Computed values

Compound; Space group; System; Theory; Remark; Computed energy band gap [eV]
CLi2N2; I4/mmm; +3.6% shear, axes [100] and [001]; GW (G0W0@PBE); doubtful: the step to a band edge, which was taken from another method's bands, may not hold here; 5.92